DFT results

compound	case	method	remark	activation barrier (from the adsorbed state) [eV]	transition-state energy (relative to the separated reactants) [eV]
Cu2O(100) with 5.6 bridging OH per nm² (a model of copper's native oxide)	reaction CoCp(CO)2 → C7H4CoO2* + H* (by C-H scission; CoCp(CO)2 = dicarbonyl(cyclopentadienyl)cobalt), 1.43 nm² cell	optB88-vdW//r2SCAN+rVV10	r2SCAN+rVV10 missed its lab check on barriers	1.38	0.55